DFT results

HISS run on SnSi4Ge2C3 (space group Cm) finished: ΔE_mix vs. Imm2 SnSi4Ge5 and Imm2 SnSi4C5 = 344.6 meV atom⁻¹